Calculated properties

With TASK, we obtain for an O vacancy near the interface of a-SiO₂ on ML MoS₂ (at a depth of 6.1 Å in amorphous SiO₂ from interface 1, 2-fold coordinated by Si) (remark: one site in one model; shallow levels aren't counted) an energetically favoured charge state with the Fermi level at the valence-band maximum of single-layer MoS₂ of 2 e and an equilibrium charge state (EF at the 1L-MoS₂ CBM) of 0.00 e.
With r2SCAN+rVV10, we obtain for Mo on Al's site near the interface of amorphous Al2O3 on monolayer MoS2 (2.9 Å into the amorphous Al2O3 from interface 1, at a site bonded to 4 O) (remark: one site in one model; shallow levels aren't counted) an energetically favoured charge state with the Fermi level at the valence-band maximum of single-layer MoS₂ of 2 e and an equilibrium charge state (EF at the 1L-MoS₂ CBM) of 1 e.